SrMgAgSn<sub>2</sub> (I-4m2), under uniaxial strain of +3% in the [001] direction, other dimensions fixed by r2SCAN -> lowest optical phonon at the zone centre (negative if imaginary) 43.58 cm⁻¹
Ga<sub>4</sub>AlAs<sub>3</sub>Sb<sub>2</sub> (R3m), +2.4% biaxial strain parallel to (10-10), zero out-of-plane strain by HISS -> calculated smallest direct gap 0.430 eV, energy relative to the unstrained cell 15.19 meV/atom, mean in-plane stress, positive in tension 3.863 GPa
Al6GaP4As3 (R3m) by GW (G₀W₀@r2SCAN) -> calculated smallest direct gap 2.873 eV
paramontroseite VO<sub>2</sub>, (001) plane strained biaxially by +1% by r2SCAN -> longest distance from V to its first shell of neighbours 2.079 Å, strain normal to the (001) plane -0.817 %
Al<sub>4</sub>BP<sub>5</sub> (R3m) by HSE06 -> calculated smallest direct gap 1.882 eV, hole mass (harmonic mean over directions) 0.352 m_e
RhPt<sub>3</sub> (P4/mmm) by PBEsol (remark: doubtful) -> mean Fermi velocity 3.194 10⁵ m/s
Sc2CdGa (Fm-3m) by LDA -> lowest optical phonon at the zone centre (negative if imaginary) 133.4 cm⁻¹
2H-YCuO<sub>2</sub>, +0.8% [0001] uniaxial strain by PBEsol -> lowest optical phonon at the zone centre (negative if imaginary) 40.29 cm⁻¹, mean electronic relative permittivity 5.058, long-wavelength refractive index (mean over directions) 2.249, birefringence (extraordinary less ordinary index) -0.126
palmierite-type Ba3Nb2O8 (R-3m) by PBEsol -> mean electronic relative permittivity 3.888, long-wavelength refractive index (mean over directions) 1.972, birefringence (extraordinary less ordinary index) 0.035
CsBaCl<sub>3</sub> (P4/mbm) by HSE06 -> calculated smallest direct gap 6.318 eV
ScInAl2N4 (C2/m) by HLE17 -> mean electron effective mass 0.70 m_e
Cu<sub>2</sub>ZnBr<sub>4</sub> (P-42m), under 1.5 GPa by PBEsol -> calculated smallest direct gap 1.159 eV
Al<sub>7</sub>As<sub>2</sub>Sb<sub>5</sub> (R3m), +1% [11-20] uniaxial strain by r2SCAN -> volume 28 Å³/atom
ZrIrNiSi<sub>2</sub> (I-4m2) by HISS (remark: without LO-TO splitting) -> highest zone-center phonon frequency 567 cm-1
ScIn<sub>2</sub>AlN<sub>4</sub> (R-3m), under 2 GPa by r2SCAN (remark: without LO-TO splitting) -> highest zone-center phonon frequency 669 cm-1
HgAl2PbBr4 (C2/m) by r2SCAN+SOC -> density of states within about 0.2 eV of the Fermi level 0.175 states/eV per atom